DFT (r2SCAN) predicts that vanadium iron aluminum silicide (VFe<sub>4</sub>AlSi<sub>2</sub>) in R-3m, #166 has a heat of formation of -0.36 eV/atom. r2SCAN+SOC predicts that TaNb3C2P2 in P3m1 (remark: doubtful: it includes the strain energy of another functional's geometry) has a heat of formation of -0.90 eV/atom. DFT (r2SCAN) predicts that SnHg3S4 in P-43m has a heat of formation of -0.19 eV/atom. DFT (PBEsol) predicts that AgSn in Pmma has a heat of formation of 0.05 eV/atom.